First-principles data

With r²SCAN+rVV10, we obtain for a (102)-oriented surface of AlKSb<sub>4</sub> (space group Pnma, no. 62) (remark: perhaps lowered by a distortion) a surface energy of 0.58 J/m2.

Calculations on Mn2Ni2GeSi (space group Pmc21) with r2SCAN yield a calculated band gap of 0.00 eV.

Calculations on Fe<sub>4</sub>CoZnO<sub>8</sub> (space group R3m, no. 160) with r²SCAN+U yield a volume of 10.7 Å³/atom.

Calculations on the (11-1) surface of YAl3N4 (space group Cm) with LDA yield a surface energy of 1.56 J/m2.